Relaxed structures from a DFT study of interstitial Li at the perfect basal screw dislocation in AlN (P63mc)

They can include metastable forms and reference structures, such as a clean host or a free molecule. Learned potentials proposed many of the starting structures, and made any amorphous part.

The defect in the dipole's cell (Al288LiN288, charge -1), relaxed in r2SCAN:
577
Lattice="16.2484 -14.9327 1.5532 16.1962 14.9327 -1.5536 0 0 12.4276" pbc="T T T"
Al 10.129 7.754 -0.578
Al 20.927 7.772 -0.513
N 20.934 9.668 -0.484
N 20.96 4.674 -0.368
Al 11.943 5.28 -0.366
N 11.926 7.175 -0.424
N 17.321 7.181 -0.365
Al 15.528 7.767 -0.352
N 15.527 9.663 -0.365
Al 11.922 10.245 -0.446
Al 17.324 10.247 -0.367
N 15.532 4.692 -0.252
Al 17.328 5.284 -0.263
N 17.318 12.145 -0.308
Al 15.523 12.734 -0.284
N 11.924 2.194 -0.134
Al 15.508 2.792 -0.074
N 17.271 2.191 -0.016
N 25.409 2.185 -0.003
Al 20.873 2.722 0.063
Al 29.067 2.793 0.09
N 15.536 -0.301 0.168
Al 11.956 0.293 0.177
Al 17.323 0.292 0.185
N 3.774 2.191 0.166
N 17.34 -2.8 0.345
Al 15.555 -2.194 0.297
N 20.871 -0.394 0.342
N 11.967 -2.785 0.355
N 10.194 -0.302 0.352
Al 25.458 5.283 0.429
Al 20.919 -2.253 0.484
Al 10.177 -2.188 0.486
Al 7.444 2.783 0.518
N 10.177 -5.246 0.577
Al 22.641 0.212 0.611
N 22.438 1.999 0.586
N 23.7 4.631 0.64
N 7.441 4.677 0.591
Al 22.753 -4.695 0.691
N 22.731 -2.805 0.72
Al 23.652 7.75 0.778
Al 6.537 -4.681 0.881
N 6.521 -2.779 0.929
N 26.378 -5.285 0.955
Al 9.227 5.264 0.97
N 9.215 7.161 0.961
Al 4.729 -2.211 1.147
Al 26.371 -2.191 1.061
N 20.019 7.169 1.061
Al 12.832 7.765 1.135
N 12.831 9.658 1.114
Al 20.026 10.239 1.093
N 28.165 -2.793 1.188
N 26.375 -0.293 1.185
N 12.844 4.689 1.217
Al 20.027 5.266 1.182
N 14.625 7.18 1.205
Al 18.228 7.76 1.177
N 18.228 9.659 1.178
Al 14.624 10.25 1.189
Al 6.478 0.316 1.281
Al 28.149 0.299 1.347
N 9.176 2.188 1.255
N 18.22 4.692 1.3
Al 14.635 5.283 1.285
N 14.621 12.146 1.255
Al 18.222 12.729 1.252
N 4.717 -0.312 1.351
N 31.773 -0.301 1.398
Al 1.115 0.292 1.431
Al 12.83 2.794 1.41
N 14.607 2.197 1.497
Al 18.155 2.786 1.528
N 14.659 -12.742 1.62
N 19.866 2.151 1.603
N 28.105 2.203 1.6
Al 18.244 -12.144 1.669
N 12.862 -0.297 1.749
Al 14.642 0.296 1.702
Al 26.284 2.802 1.675
N 12.889 -10.243 1.833
N 18.261 -10.245 1.819
Al 14.675 -9.652 1.805
N 18.195 -0.327 1.771
Al 19.984 0.27 1.841
Al 4.683 2.799 1.764
Al 20.051 -9.65 1.926
N 14.668 -7.757 1.891
Al 12.875 -7.16 1.939
Al 18.253 -7.175 1.936
N 18.247 -5.288 1.947
Al 14.664 -4.68 1.916
N 14.656 -2.787 1.862
Al 12.867 -2.191 1.887
Al 18.235 -2.212 1.902
Al 9.221 0.274 1.898
N 6.433 2.167 1.93
N 20.05 -7.759 2.037
N 12.872 -5.268 1.972
Al 20.043 -4.713 2.046
N 20.015 -2.837 2.029
Li 23.638 2.082 2.005
N 26.36 4.69 1.957
N 9.258 -7.743 2.069
Al 9.251 -4.673 2.145
N 9.238 -2.772 2.079
Al 6.507 5.262 2.135
N 23.684 -0.325 2.216
Al 23.669 -7.181 2.268
N 23.673 -5.284 2.264
Al 23.662 -2.209 2.291
Al 22.754 5.134 2.337
N 22.748 7.099 2.333
N 7.459 -5.273 2.405
Al 25.467 -4.691 2.494
Al 7.453 -2.191 2.47
Al 10.13 7.756 2.53
N 25.459 -2.796 2.582
N 10.157 4.68 2.573
Al 20.954 7.725 2.589
N 20.948 9.639 2.62
N 3.817 -2.795 2.702
N 7.499 -0.298 2.69
N 20.943 4.655 2.729
Al 11.944 5.281 2.745
N 11.928 7.177 2.685
N 17.318 7.18 2.741
N 15.526 9.663 2.742
Al 11.927 10.243 2.661
Al 17.323 10.246 2.739
Al 29.074 -2.195 2.76
Al 25.435 0.258 2.768
Al 10.152 2.795 2.8
Al 17.325 5.284 2.845
Al 15.527 7.767 2.756
N 17.316 12.144 2.798
Al 15.523 12.735 2.822
N 29.08 -0.296 2.882
N 15.53 4.691 2.857
N 2.022 -0.304 2.959
Al 3.804 0.301 2.952
Al 30.865 0.293 2.963
N 11.924 2.195 2.98
Al 15.503 2.793 3.041
N 17.264 2.192 3.107
Al 20.859 2.733 3.073
N 17.347 -12.743 3.196
Al 15.562 -12.145 3.185
N 25.371 2.18 3.234
Al 29.055 2.795 3.162
N 15.574 -10.248 3.34
N 15.532 -0.3 3.279
Al 11.955 0.293 3.286
Al 17.319 0.294 3.295
N 3.775 2.191 3.272
Al 11.959 -9.65 3.4
Al 17.361 -9.653 3.381
Al 15.565 -7.165 3.449
Al 15.553 -2.193 3.406
N 20.867 -0.388 3.441
N 22.441 1.985 3.367
N 20.96 -10.237 3.479
N 17.357 -7.761 3.479
N 11.961 -7.749 3.489
N 15.561 -5.273 3.471
Al 11.966 -4.679 3.529
Al 17.354 -4.685 3.495
N 11.963 -2.787 3.463
N 17.339 -2.796 3.462
N 10.194 -0.302 3.458
Al 10.165 -7.159 3.619
Al 20.961 -7.175 3.614
N 20.962 -5.281 3.619
Al 10.175 -2.187 3.59
Al 20.919 -2.245 3.589
Al 7.444 2.784 3.626
Al 25.447 5.288 3.57
N 10.171 -5.26 3.676
Al 22.639 0.223 3.677
N 7.442 4.677 3.698
N 22.754 -7.773 3.794
Al 22.756 -4.686 3.8
N 22.735 -2.792 3.826
N 23.68 4.668 3.938
Al 23.649 7.767 3.855
Al 6.536 -4.674 3.982
N 6.519 -2.776 4.031
N 26.381 -5.281 4.062
Al 9.226 5.267 4.078
N 9.214 7.166 4.069
Al 26.384 -2.202 4.17
N 20.018 7.17 4.165
Al 12.834 7.766 4.245
N 12.832 9.66 4.224
Al 20.025 10.24 4.189
N 28.177 -2.796 4.293
Al 4.729 -2.206 4.252
N 26.411 -0.313 4.291
Al 23.649 2.775 4.333
N 12.849 4.689 4.328
Al 20.025 5.268 4.284
N 14.629 7.179 4.315
Al 18.229 7.759 4.28
N 18.227 9.658 4.282
Al 14.626 10.249 4.297
Al 6.479 0.317 4.389
Al 28.177 0.292 4.45
N 9.175 2.187 4.363
N 18.225 4.694 4.406
Al 14.643 5.282 4.398
N 14.623 12.145 4.363
Al 18.222 12.73 4.357
N 4.717 -0.309 4.456
N 31.772 -0.298 4.502
Al 1.116 0.293 4.536
Al 12.836 2.794 4.524
N 14.618 2.201 4.618
Al 18.183 2.792 4.631
N 14.651 -12.739 4.708
N 19.918 2.193 4.701
N 28.181 2.193 4.699
Al 26.422 2.826 4.745
Al 18.245 -12.142 4.775
Al 14.646 0.3 4.814
N 12.88 -10.241 4.919
N 18.263 -10.244 4.926
Al 14.669 -9.651 4.901
N 12.865 -0.295 4.857
N 18.218 -0.307 4.879
Al 20.006 0.307 4.939
Al 4.682 2.798 4.871
Al 20.052 -9.647 5.034
N 14.665 -7.754 4.995
Al 12.873 -7.154 5.035
Al 18.257 -7.167 5.044
Al 14.665 -4.676 5.022
N 14.657 -2.783 4.972
Al 12.867 -2.189 4.993
Al 18.245 -2.196 5.01
Al 9.22 0.271 5.006
N 6.433 2.167 5.037
N 20.051 -7.756 5.146
N 12.872 -5.263 5.073
N 18.256 -5.276 5.056
N 26.418 4.719 5.051
N 9.254 -7.739 5.183
Al 9.253 -4.664 5.24
Al 20.052 -4.689 5.162
N 9.239 -2.764 5.181
N 20.032 -2.803 5.153
Al 6.506 5.263 5.242
N 23.712 -0.307 5.292
Al 23.668 -7.174 5.377
N 23.673 -5.274 5.373
Al 23.673 -2.188 5.395
Al 22.715 5.372 5.447
N 22.714 7.255 5.425
N 7.465 -5.26 5.495
Al 25.468 -4.686 5.601
Al 7.452 -2.193 5.577
Al 10.128 7.762 5.639
N 25.463 -2.794 5.684
N 10.158 4.68 5.678
Al 20.922 7.776 5.695
N 20.929 9.673 5.73
N 3.817 -2.793 5.802
N 7.497 -0.3 5.797
Al 25.453 0.315 5.822
N 20.957 4.726 5.844
N 11.925 7.178 5.791
N 15.53 9.662 5.85
Al 11.923 10.249 5.769
Al 17.326 10.247 5.846
Al 29.077 -2.196 5.87
Al 10.151 2.794 5.906
Al 11.943 5.283 5.851
N 17.33 7.178 5.854
Al 15.535 7.765 5.864
N 17.318 12.145 5.905
Al 15.524 12.736 5.93
N 29.087 -0.299 5.993
N 15.55 4.691 5.969
Al 17.349 5.28 5.962
N 2.021 -0.303 6.065
Al 3.804 0.3 6.059
Al 30.87 0.295 6.072
N 11.923 2.195 6.087
N 22.649 2.2 6.059
Al 20.926 2.814 6.148
N 17.324 2.204 6.233
N 25.47 2.247 6.239
Al 15.539 2.792 6.156
N 17.345 -12.741 6.298
Al 15.558 -12.143 6.282
Al 29.084 2.803 6.273
N 15.571 -10.245 6.44
N 15.552 -0.291 6.387
Al 11.955 0.293 6.394
Al 17.343 0.305 6.407
N 3.773 2.19 6.378
Al 17.36 -9.65 6.484
Al 11.995 -9.624 6.497
Al 15.559 -2.187 6.513
N 20.959 -0.284 6.541
N 20.96 -10.237 6.586
N 17.357 -7.757 6.583
N 11.975 -7.728 6.591
Al 15.566 -7.161 6.552
N 15.564 -5.267 6.575
Al 11.972 -4.669 6.634
Al 17.358 -4.675 6.601
N 11.967 -2.78 6.569
N 17.348 -2.782 6.569
N 10.194 -0.303 6.566
Al 25.524 5.395 6.643
Al 20.964 -7.167 6.72
Al 10.183 -7.12 6.709
N 20.972 -5.272 6.725
Al 10.176 -2.189 6.697
Al 20.959 -2.177 6.694
Al 22.73 0.403 6.709
Al 7.443 2.783 6.732
N 10.177 -5.232 6.772
N 7.441 4.677 6.804
N 22.754 -7.773 6.9
Al 22.762 -4.663 6.908
N 22.753 -2.761 6.935
N 23.736 4.965 6.901
Al 23.856 3.09 7.011
Al 23.662 7.761 6.979
Al 6.537 -4.689 7.089
N 6.521 -2.782 7.137
N 26.378 -5.274 7.171
Al 9.225 5.267 7.183
N 9.213 7.164 7.174
Al 26.375 -2.179 7.267
N 20.031 7.185 7.287
Al 12.834 7.767 7.349
N 12.832 9.661 7.328
Al 20.024 10.25 7.305
N 28.167 -2.787 7.4
Al 4.73 -2.212 7.357
N 26.393 -0.281 7.377
N 12.851 4.689 7.432
Al 20.064 5.283 7.423
N 14.628 7.179 7.419
Al 18.236 7.764 7.394
N 18.228 9.663 7.392
Al 14.626 10.25 7.403
Al 6.478 0.316 7.496
N 9.174 2.186 7.469
N 18.27 4.688 7.526
Al 14.644 5.282 7.5
N 14.621 12.147 7.469
Al 18.221 12.733 7.466
N 4.716 -0.312 7.563
N 31.773 -0.299 7.612
Al 1.116 0.294 7.644
Al 28.175 0.303 7.553
Al 12.84 2.794 7.625
N 14.622 2.2 7.714
N 14.669 -12.739 7.816
N 20.116 2.215 7.848
N 28.197 2.204 7.799
Al 18.291 2.783 7.756
Al 18.243 -12.142 7.879
Al 14.65 0.302 7.918
Al 26.425 2.827 7.866
N 12.893 -10.231 8.025
N 18.261 -10.244 8.03
Al 14.679 -9.645 8.009
N 12.869 -0.293 7.962
N 18.266 -0.285 7.982
Al 4.681 2.798 7.978
Al 20.051 -9.647 8.138
N 14.67 -7.75 8.101
Al 18.26 -7.163 8.148
Al 12.879 -7.148 8.145
Al 14.667 -4.673 8.128
N 14.66 -2.78 8.076
Al 12.87 -2.186 8.099
Al 18.261 -2.185 8.113
Al 9.22 0.271 8.113
Al 20.07 0.317 8.069
N 6.431 2.166 8.144
N 20.051 -7.756 8.248
N 12.874 -5.257 8.181
N 18.263 -5.27 8.159
N 20.05 -2.78 8.241
N 26.41 4.73 8.154
N 9.299 -7.66 8.282
Al 20.058 -4.673 8.259
N 9.241 -2.766 8.289
Al 6.506 5.263 8.347
Al 9.255 -4.668 8.352
N 23.665 -0.174 8.441
Al 23.669 -7.173 8.481
N 23.674 -5.274 8.474
Al 23.653 -2.115 8.503
N 7.465 -5.256 8.615
Al 22.796 5.302 8.576
N 22.742 7.211 8.567
Al 25.458 -4.665 8.703
Al 7.453 -2.195 8.682
Al 10.127 7.763 8.739
N 25.443 -2.759 8.785
N 10.157 4.68 8.783
Al 20.947 7.769 8.814
N 20.94 9.67 8.84
N 3.816 -2.786 8.914
N 7.497 -0.3 8.903
Al 25.474 0.31 8.947
N 11.925 7.179 8.896
Al 11.924 10.246 8.874
Al 29.072 -2.194 8.977
Al 10.152 2.794 9.011
N 21.015 4.702 8.989
Al 11.943 5.283 8.955
N 17.325 7.177 8.955
Al 15.532 7.766 8.969
N 15.527 9.663 8.956
Al 17.323 10.25 8.953
N 17.316 12.147 9.013
Al 15.521 12.736 9.038
N 29.079 -0.296 9.101
N 15.547 4.69 9.069
Al 17.343 5.278 9.058
N 2.019 -0.301 9.174
Al 3.804 0.3 9.166
Al 30.866 0.294 9.181
N 11.923 2.194 9.188
Al 15.542 2.791 9.244
N 17.326 2.198 9.303
N 17.348 -12.741 9.407
Al 15.563 -12.144 9.394
N 25.654 2.158 9.431
Al 29.083 2.792 9.391
Al 23.959 2.967 9.363
N 15.574 -10.245 9.549
N 15.556 -0.292 9.486
Al 11.956 0.293 9.499
Al 17.349 0.301 9.505
N 3.772 2.191 9.486
Al 21.023 2.789 9.466
Al 17.362 -9.651 9.59
Al 12.002 -9.629 9.61
Al 15.562 -2.188 9.616
N 20.958 -10.237 9.691
N 17.359 -7.758 9.686
N 11.984 -7.731 9.703
Al 15.567 -7.162 9.66
N 15.565 -5.268 9.681
Al 11.977 -4.664 9.744
Al 17.359 -4.679 9.703
N 11.97 -2.777 9.675
N 17.35 -2.787 9.662
N 10.195 -0.303 9.672
N 20.956 -0.299 9.678
Al 20.962 -7.171 9.822
Al 10.197 -7.11 9.833
N 20.969 -5.277 9.823
Al 10.177 -2.189 9.804
Al 20.952 -2.19 9.808
Al 7.444 2.783 9.838
Al 25.537 5.359 9.784
N 10.182 -5.225 9.893
N 7.441 4.677 9.91
N 22.753 -7.773 10.004
Al 22.759 -4.669 10.003
N 22.748 -2.771 10.029
Al 22.735 0.329 10.026
N 23.784 4.774 10.104
Al 23.669 7.785 10.091
Al 6.541 -4.676 10.198
N 6.521 -2.774 10.247
N 26.375 -5.271 10.268
N 22.65 2.174 10.285
Al 9.226 5.267 10.288
N 9.214 7.166 10.279
Al 26.373 -2.199 10.383
N 20.019 7.181 10.387
N 12.83 9.659 10.436
Al 20.023 10.249 10.409
N 28.171 -2.795 10.506
Al 4.73 -2.207 10.466
N 26.393 -0.322 10.506
N 12.848 4.689 10.535
Al 20.034 5.282 10.518
N 14.627 7.179 10.524
Al 12.832 7.766 10.456
Al 18.227 7.764 10.496
N 18.226 9.663 10.497
Al 14.624 10.249 10.51
Al 6.479 0.316 10.602
N 9.175 2.186 10.575
N 18.237 4.694 10.625
Al 14.641 5.281 10.602
N 14.62 12.145 10.577
Al 18.221 12.732 10.573
N 4.717 -0.309 10.671
N 31.768 -0.298 10.722
Al 28.166 0.288 10.67
Al 12.838 2.794 10.726
Al 1.113 0.294 10.753
N 14.62 2.199 10.808
N 14.671 -12.74 10.927
N 19.94 2.174 10.946
N 28.218 2.186 10.937
Al 18.204 2.789 10.855
Al 18.242 -12.143 10.989
Al 14.65 0.299 11.019
Al 26.458 2.801 10.994
N 12.894 -10.24 11.139
N 18.26 -10.245 11.138
Al 14.68 -9.651 11.119
N 12.868 -0.294 11.067
N 18.222 -0.316 11.089
Al 4.682 2.798 11.085
Al 20.05 -9.649 11.245
N 14.672 -7.755 11.209
Al 14.668 -4.676 11.235
N 14.66 -2.784 11.179
Al 12.87 -2.187 11.207
Al 18.246 -2.206 11.22
Al 9.22 0.27 11.219
Al 20.009 0.288 11.177
Al 12.882 -7.152 11.257
Al 18.255 -7.172 11.254
N 12.875 -5.261 11.291
N 18.253 -5.282 11.264
N 20.031 -2.818 11.334
N 6.433 2.167 11.251
N 26.436 4.698 11.277
N 20.05 -7.759 11.353
N 9.29 -7.69 11.394
Al 20.05 -4.7 11.359
N 9.241 -2.763 11.4
Al 9.26 -4.662 11.466
Al 6.506 5.261 11.454
Al 23.667 -7.177 11.585
N 23.67 -5.277 11.579
Al 23.663 -2.214 11.621
N 23.684 -0.34 11.576
N 7.469 -5.247 11.725
Al 22.721 5.343 11.663
N 22.724 7.219 11.657
Al 25.466 -4.692 11.815
Al 7.454 -2.194 11.792
N 25.458 -2.802 11.904
N 10.156 4.68 11.89
N 3.816 -2.787 12.021
N 7.497 -0.299 12.012
Al 25.428 0.275 12.045
Al 29.071 -2.198 12.086
Al 10.152 2.794 12.116
Al 23.651 2.85 12.088
N 29.075 -0.304 12.217
N 2.02 -0.302 12.281
Al 3.804 0.3 12.273
Al 30.86 0.291 12.292
N 17.344 -12.741 12.517
Al 15.555 -12.148 12.509
N 15.57 -10.249 12.662
Al 17.359 -9.656 12.7
Al 12.008 -9.636 12.727
N 20.959 -10.237 12.799
N 17.356 -7.763 12.796
N 11.98 -7.739 12.812
Al 15.565 -7.166 12.77
N 15.56 -5.274 12.79
Al 17.354 -4.689 12.811
Al 20.959 -7.18 12.93
N 20.96 -5.288 12.932
Al 11.972 -4.675 12.853
Al 10.186 -7.138 12.951
N 22.754 -7.774 13.112
